Crystal, Space group, Theory, Result, lab value
rhombohedral Mg₂InTaO₆, R3, r2SCAN shifted to the HSE06 gap, static refractive index n(0) 1.94; ion-clamped dielectric constant 3.75; index of refraction at 589 nm 1.97; static electronic birefringence 0.038; birefringence at a wavelength of 589 nm 0.040; Abbe number Vd 39, -
rhombohedral Ni(ClO₄)₂ (nickel perchlorate), R3̄, r2SCAN+rVV10 shifted to the HSE06 gap, static refractive index n(0) 1.65; ion-clamped dielectric constant 2.74; index of refraction at 589 nm 1.67; static electronic birefringence 0.013; birefringence at a wavelength of 589 nm 0.014; Abbe number Vd 67, -
monoclinic Fe₂GeI₈, C2/m, r2SCAN+U+rVV10 shifted to the HSE06 gap, static refractive index n(0) 2.45; ion-clamped dielectric constant 5.99; index of refraction at 589 nm 2.94; static electronic birefringence 0.261; birefringence at a wavelength of 589 nm 0.633; absorption threshold for vertical transitions at α = 1 μm⁻¹ 1.74 eV, -
orthorhombic PbInBr₂Cl, Cmcm, r2SCAN+rVV10 shifted to the HSE06 gap, static refractive index n(0) 2.28; ion-clamped dielectric constant 5.18; index of refraction at 589 nm 2.43; static electronic birefringence 0.144; birefringence at a wavelength of 589 nm 0.183; Abbe number Vd 10, -
trigonal Ta₂MoO₆, P3̄1m, r2SCAN+U shifted to the HSE06 gap, static refractive index n(0) 2.62; ion-clamped dielectric constant 6.87; index of refraction at 589 nm 2.46; static electronic birefringence 0.469; birefringence at a wavelength of 589 nm 0.602; absorption threshold for vertical transitions at α = 1 μm⁻¹ 1.26 eV, -
MnSn3Br6Cl2, C2/m, r2SCAN+U+rVV10 shifted to the HSE06 gap, static refractive index n(0) 2.25; ion-clamped dielectric constant 5.05; index of refraction at 589 nm 2.41; static electronic birefringence 0.118; birefringence at a wavelength of 589 nm 0.156; Abbe number Vd 9.1, -
orthorhombic Rb₂AgH₃, Fmmm, r2SCAN+rVV10 shifted to the HSE06 gap, static refractive index n(0) 1.71; ion-clamped dielectric constant 2.92; index of refraction at 589 nm 1.79; static electronic birefringence 0.032; birefringence at a wavelength of 589 nm 0.045; absorption threshold for vertical transitions at α = 1 μm⁻¹ 3.05 eV, -
Na2ZnMnO4, P2/m, r2SCAN+U shifted to the HSE06 gap, static refractive index n(0) 2.08; ion-clamped dielectric constant 4.33; index of refraction at 589 nm 2.18; static electronic birefringence 0.240; birefringence at a wavelength of 589 nm 0.295; absorption threshold for vertical transitions at α = 1 μm⁻¹ 2.99 eV, -
monoclinic Na₂SrOsO₆, P2₁/c, r2SCAN shifted to the HSE06 gap, static refractive index n(0) 2.38; ion-clamped dielectric constant 5.67; index of refraction at 589 nm 2.73; static electronic birefringence 0.050; birefringence at a wavelength of 589 nm 0.101; absorption threshold for vertical transitions at α = 1 μm⁻¹ 2.51 eV, -
Sr4Nb2O9, Immm, r2SCAN shifted to the HSE06 gap, static refractive index n(0) 1.98; ion-clamped dielectric constant 3.92; index of refraction at 589 nm 2.03; static electronic birefringence 0.016; birefringence at a wavelength of 589 nm 0.018; Abbe number Vd 30, -
cubic Fr₂YAgF₆, Fm3̄m, r2SCAN shifted to the HSE06 gap, static refractive index n(0) 1.58; ion-clamped dielectric constant 2.49; index of refraction at 589 nm 1.59; Abbe number Vd 77; absorption threshold for vertical transitions at α = 1 μm⁻¹ 6.32 eV; calculated absorption threshold measured from the band-gap energy 1.15 eV, -
triclinic C₁₈H₁₃Br₃N₂O, P1̄, r2SCAN+rVV10 shifted to the HSE06 gap, static refractive index n(0) 1.86; ion-clamped dielectric constant 3.47; index of refraction at 589 nm 1.93; static electronic birefringence 0.409; birefringence at a wavelength of 589 nm 0.496; Abbe number Vd 15, -
monoclinic NpOBr₂, Cm, r2SCAN+rVV10 shifted to the HSE06 gap, static refractive index n(0) 2.21; ion-clamped dielectric constant 4.88; index of refraction at 589 nm 2.36; static electronic birefringence 0.197; birefringence at a wavelength of 589 nm 0.317; absorption threshold for vertical transitions at α = 1 μm⁻¹ 2.77 eV, -
rhombohedral Rb₃Tl₃MgCl₈, R3̄m, r2SCAN+rVV10 shifted to the HSE06 gap, static refractive index n(0) 1.72; ion-clamped dielectric constant 2.97; index of refraction at 589 nm 1.76; static electronic birefringence 0.024; birefringence at a wavelength of 589 nm 0.028; Abbe number Vd 29, -
CrHBr4, C2/c, r2SCAN+U+rVV10 shifted to the HSE06 gap, static refractive index n(0) 1.99; ion-clamped dielectric constant 3.96; index of refraction at 589 nm 2.10; static electronic birefringence 0.181; birefringence at a wavelength of 589 nm 0.189; Abbe number Vd 10, -
rhombohedral NaUSb₂S₆, R3, r2SCAN+rVV10 shifted to the HSE06 gap, static refractive index n(0) 2.81; ion-clamped dielectric constant 7.88; index of refraction at 589 nm 3.35; static electronic birefringence 0.049; birefringence at a wavelength of 589 nm 0.193; absorption threshold for vertical transitions at α = 1 μm⁻¹ 2.12 eV, -
cubic Cs₄CaPb₃F₁₂, Im3̄m, r2SCAN shifted to the HSE06 gap + spin-orbit coupling, static refractive index n(0) 1.67; ion-clamped dielectric constant 2.78; index of refraction at 589 nm 1.70; Abbe number Vd 25; absorption threshold for vertical transitions at α = 1 μm⁻¹ 3.65 eV; calculated absorption threshold measured from the band-gap energy 0.06 eV, -
monoclinic Bi₄MgS₇, Cm, r2SCAN shifted to the HSE06 gap + spin-orbit coupling, static refractive index n(0) 3.51; ion-clamped dielectric constant 12.3; index of refraction at 589 nm 4.15; static electronic birefringence 0.488; birefringence at a wavelength of 589 nm 0.404; absorption threshold for vertical transitions at α = 1 μm⁻¹ 1.05 eV, -
orthorhombic AuInZrS₃, Cmcm, r2SCAN shifted to the HSE06 gap, static refractive index n(0) 4.13; ion-clamped dielectric constant 17.1; index of refraction at 589 nm 3.31; static electronic birefringence 0.764; birefringence at a wavelength of 589 nm 0.396; absorption threshold for vertical transitions at α = 1 μm⁻¹ 0.87 eV, -
triclinic C₁₁H₁₂N₄O₈Zn₂, P1̄, r2SCAN+rVV10 shifted to the HSE06 gap, static refractive index n(0) 1.75; ion-clamped dielectric constant 3.05; index of refraction at 589 nm 1.79; static electronic birefringence 0.332; birefringence at a wavelength of 589 nm 0.368; Abbe number Vd 22, -
monoclinic C₁₃H₉ClO₄, P2₁, r2SCAN+rVV10 shifted to the HSE06 gap, static refractive index n(0) 1.91; ion-clamped dielectric constant 3.65; index of refraction at 589 nm 2.05; static electronic birefringence 0.296; birefringence at a wavelength of 589 nm 0.430; Abbe number Vd 6.3, -
orthorhombic Li₇AuN₂, Cmmm, r2SCAN shifted to the HSE06 gap + spin-orbit coupling, static refractive index n(0) 3.86; ion-clamped dielectric constant 14.9; index of refraction at 589 nm 3.86; static electronic birefringence 1.898; birefringence at a wavelength of 589 nm 1.123; absorption threshold for vertical transitions at α = 1 μm⁻¹ 0.23 eV, -
cristobalite-like germanium diselenide, I4̄2d, r2SCAN+rVV10 shifted to the HSE06 gap, static refractive index n(0) 2.67; ion-clamped dielectric constant 7.14; index of refraction at 589 nm 2.94; static electronic birefringence 0.075; birefringence at a wavelength of 589 nm 0.049; absorption threshold for vertical transitions at α = 1 μm⁻¹ 2.85 eV, "GeSe2 (phase not stated): refractive index 2.65 (at 589 nm, least principal value)"
tetragonal KCa₂Ta₃O₁₀, P4/mmm, r2SCAN shifted to the HSE06 gap, static refractive index n(0) 1.93; ion-clamped dielectric constant 3.72; index of refraction at 589 nm 1.97; static electronic birefringence 0.054; birefringence at a wavelength of 589 nm 0.054; Abbe number Vd 34, -
triclinic C₁₃H₁₇NO₃SSe₂, P1̄, r2SCAN+rVV10 shifted to the HSE06 gap, static refractive index n(0) 1.80; ion-clamped dielectric constant 3.26; index of refraction at 589 nm 1.85; static electronic birefringence 0.152; birefringence at a wavelength of 589 nm 0.186; absorption threshold for vertical transitions at α = 1 μm⁻¹ 2.69 eV, -
monoclinic HgBrF₅, C2/c, r2SCAN+rVV10 shifted to the HSE06 gap, static refractive index n(0) 1.86; ion-clamped dielectric constant 3.44; index of refraction at 589 nm 1.90; static electronic birefringence 0.426; birefringence at a wavelength of 589 nm 0.460; Abbe number Vd 29, -
Tl2Mg3Br8, C2/m, r2SCAN shifted to the HSE06 gap + spin-orbit coupling, static refractive index n(0) 1.91; ion-clamped dielectric constant 3.66; index of refraction at 589 nm 1.97; static electronic birefringence 0.083; birefringence at a wavelength of 589 nm 0.098; Abbe number Vd 22, -
FeP3O9, P-1, r2SCAN+U shifted to the HSE06 gap, static refractive index n(0) 1.69; ion-clamped dielectric constant 2.84; index of refraction at 589 nm 1.72; static electronic birefringence 0.079; birefringence at a wavelength of 589 nm 0.097; Abbe number Vd 27, -
rhombohedral LuBi(BO₃)₂, R3̄, r2SCAN shifted to the HSE06 gap + spin-orbit coupling, static refractive index n(0) 1.99; ion-clamped dielectric constant 3.95; index of refraction at 589 nm 2.04; static electronic birefringence 0.074; birefringence at a wavelength of 589 nm 0.082; Abbe number Vd 25, -
trigonal Ba₃HfZr₂O₉, P3̄m1, r2SCAN shifted to the HSE06 gap, static refractive index n(0) 2.03; ion-clamped dielectric constant 4.11; index of refraction at 589 nm 2.07; static electronic birefringence 0.000; birefringence at a wavelength of 589 nm 0.000; Abbe number Vd 38, -
orthorhombic K₄BiH, Cmcm, r2SCAN+rVV10 shifted to the HSE06 gap, static refractive index n(0) 2.50; ion-clamped dielectric constant 6.23; index of refraction at 589 nm 2.84; static electronic birefringence 0.094; birefringence at a wavelength of 589 nm 0.156; absorption threshold for vertical transitions at α = 1 μm⁻¹ 1.58 eV, -
trigonal Cs₂PuF₆, P3̄m1, r2SCAN shifted to the HSE06 gap, static refractive index n(0) 1.52; ion-clamped dielectric constant 2.31; index of refraction at 589 nm 1.53; static electronic birefringence 0.033; birefringence at a wavelength of 589 nm 0.035; Abbe number Vd 78, -